Simulation summary

alpha′-CoFe by HSEsol → density of states within about 0.2 eV of the Fermi level 0.158 states/eV per atom, spin polarisation near the Fermi level 47.54 %, largest spin moment on one atom 3.273 μB [experimental value: ordered moment = 2.8 μB (for Fe, ordered alloy, approximate, neutron diffraction and magnetization)]
tetragonal PbHg₄S₃Se₂ in No. 107 by DFT-r2SCAN → density of states within about 0.2 eV of the Fermi level 0.277 states/eV per atom